Compound, Case, Method, Remark, Energy of dissociation at 0 K [eV]
gas-phase dissociation Ti(MeCp)Br3⁺ → TiBr3 + MeCp⁺, -, ωB97M-V//ωB97X-D3(BJ), not checked against measurements; a ground state's spin is unsure, 2.14
gas-phase dissociation Mo(EtCp)(NO)⁺ → Mo(EtCp) + NO⁺, -, ωB97M-V//ωB97X-D3(BJ), not checked against measurements; spin-contaminated, 6.41
gas-phase dissociation ClNO⁺ (in loosely held pieces) → NO⁺ + Cl, -, ωB97M-V//ωB97X-D3(BJ), not checked against measurements, 0.36
the gas-phase dissociation Ir(hfac)(C2H4)2⁻ → Ir(C2H4)2 + hfac⁻, hfac: hexafluoroacetylacetonato, ωB97M-V//ωB97X-D3(BJ), not checked against measurements, 1.84
gas-phase dissociation SiMe3(CH2tBu)⁺ → SiMe3 + CH2tBu⁺ (rearranged), -, ωB97M-V//ωB97X-D3(BJ), not checked against measurements, 1.52
gas-phase dissociation In(CH2Ph)Cl2⁺ → In(CH2Ph)Cl⁺ + Cl, -, ωB97M-V//ωB97X-D3(BJ), not checked against measurements, 2.38
gas-phase dissociation GeH2(NHMe2)⁻ (in loosely held pieces) → GeH(NHMe2) + H⁻, -, ωB97M-V//ωB97X-D3(BJ), not checked against measurements, 2.44
gas-phase fragmentation of the CoCl2⁻ anion to Cl⁻ and neutral CoCl, -, ωB97M-V//ωB97X-D3(BJ), not checked against measurements, 3.11
gas-phase dissociation Sn(NHMe)(NEtMe)⁻ → Sn(NEtMe) + NHMe⁻, -, ωB97M-V//ωB97X-D3(BJ), not checked against measurements, 2.78
gas-phase dissociation MgCl(NHtBu)⁻ → Mg(NHtBu) + Cl⁻, -, ωB97M-V//ωB97X-D3(BJ), not checked against measurements, 1.93
the gas-phase dissociation GeO(OH)2⁻ → Ge(OH)2⁻ + O, -, ωB97M-V//ωB97X-D3(BJ), not checked against measurements, 4.77
gas-phase dissociation Ge(OAc)2⁻ (rearranged) → Ge(OAc) + OAc⁻, -, ωB97M-V//ωB97X-D3(BJ), not checked against measurements, 1.65
the gas-phase dissociation AlH(nPr)⁺ → AlH + nPr⁺ (rearranged), -, ωB97M-V//ωB97X-D3(BJ), not checked against measurements, 2.63
unimolecular decomposition of the free InCl2(OH2) cation to Cl + InCl(OH2)⁺, -, ωB97M-V//ωB97X-D3(BJ), not checked against measurements, 3.47
gas-phase dissociation CH3CF=CH2⁺ → CH3CFCH + H⁺, parent molecule: 2-fluoropropene, ωB97M-V//ωB97X-D3(BJ), not checked against measurements, 8.97
gas-phase dissociation BF3(thf)⁺ (in loosely held pieces) → BF3⁺ + THF, thf: tetrahydrofuran, ωB97M-V//ωB97X-D3(BJ), not checked against measurements, 6.16
gas-phase dissociation W(NtBu)⁺ → W⁺ + NtBu, -, ωB97M-V//ωB97X-D3(BJ), not checked against measurements, 6.20
gas-phase dissociation MoO2(Me-amd)⁻ → MoO2 + Me-amd⁻, "Me-amd: N,N'-dimethylacetamidinato", ωB97M-V//ωB97X-D3(BJ), not checked against measurements, 4.51
gas-phase dissociation Ti(C5Me5)(OMe)3⁺ → Ti(C5Me5)(OMe)2 + OCH3⁺ (rearranged), -, ωB97M-V//ωB97X-D3(BJ), not checked against measurements, 3.62
gas-phase reaction HfF3(OH)⁻ → HfF3⁻ + OH, -, ωB97M-V//ωB97X-D3(BJ), not checked against measurements, 4.56
gas-phase dissociation SiF3(O2CH)⁺ → SiF3 + O2CH⁺ (rearranged), -, ωB97M-V//ωB97X-D3(BJ), not checked against measurements, 1.68
gas-phase dissociation BMe2F⁺ → BMeF⁺ + CH3, -, ωB97M-V//ωB97X-D3(BJ), not checked against measurements, 1.00
gas-phase fragmentation of the LaI3⁻ anion to I⁻ and neutral LaI2, -, ωB97M-V//ωB97X-D3(BJ), not checked against measurements, 2.81
the gas-phase dissociation WCl5(C2H4)⁺ → WCl4(C2H4)⁺ + Cl, -, ωB97M-V//ωB97X-D3(BJ), not checked against measurements; far from the other functionals, 1.96
unimolecular decomposition of the free WCl2Br2 cation to Cl + WClBr2⁺, -, ωB97M-V//ωB97X-D3(BJ), not checked against measurements; a ground state's spin is unsure, 3.88
gas-phase dissociation CF3SF5⁺ (in loosely held pieces) → SF4CF3⁺ (as loosely held pieces) + F, parent molecule: trifluoromethylsulfur pentafluoride, ωB97M-V//ωB97X-D3(BJ), not checked against measurements, 0.62
InF⁺ → F⁺ + In (gas phase), -, ωB97M-V//ωB97X-D3(BJ), not checked against measurements, 12.78
the gas-phase dissociation GaMe2(CH2tBu)⁻ → GaMe(CH2tBu)⁻ + CH3, -, ωB97M-V//ωB97X-D3(BJ), not checked against measurements; the ion is at best metastable, 2.03
gas-phase unimolecular decomposition of the Si2H5Cl cation to SiH3SiHCl + H⁺, parent molecule: chlorodisilane, ωB97M-V//ωB97X-D3(BJ), not checked against measurements, 7.67
the gas-phase dissociation SiFBrI2⁺ → SiFBrI + I⁺, -, ωB97M-V//ωB97X-D3(BJ), not checked against measurements, 3.79
gas-phase dissociation n-C3F7OCF=CF2⁻ → CF3CFCF2OCFCF2 + F⁻, parent molecule: perfluoro(propyl vinyl ether), ωB97M-V//ωB97X-D3(BJ), not checked against measurements, 2.09
the gas-phase dissociation MoCp(OH)⁺ → MoCp + OH⁺, -, ωB97M-V//ωB97X-D3(BJ), not checked against measurements, 12.13